First-principles data

| formula | symmetry | system | method | CBM effective mass [m0] |
|---|---|---|---|---|
| ordered Cd0.25Zn0.75S0.25Se0.75 | R3m, #160 | -1% [1-100] uniaxial strain | r²SCAN | 0.13 |